Calculated properties

With PBEsol, we obtain for a Teᵢ⁰ center in HgIn₂Te₂ (space group P-1, triclinic) (30-atom cell) (remark: doubtful: a label or description may not fit the structure that was computed) a maximum atomic displacement in the host lattice of 2.825 Å.
Calculations on a neutral C interstitial in Sc2HfB6 (space group P6/mmm) (27-atom cell) with r²SCAN yield a maximum atomic displacement in the host lattice of 0.471 Å.
Calculations on an Oᵢ⁰ center in CoO₆RaTe (space group P312, trigonal) (27-atom cell) with r²SCAN yield a maximum atomic displacement in the host lattice of 0.134 Å.
With r²SCAN, we obtain for a Fᵢ⁰ center in F₅PdTl₂ (space group P4/mmm, tetragonal) (32-atom cell) a maximum atomic displacement in the host lattice of 0.423 Å.